Within r2SCAN + spin-orbit coupling, Ni3Sn4 [C2/m] (remark: not checked against measurements) is found to have a Fermi surface area summed over both spins of 21.4 Å⁻², a mean Fermi velocity of 6.83 ×10⁵ m/s and a density of states at the Fermi level of 0.382 states/(eV atom).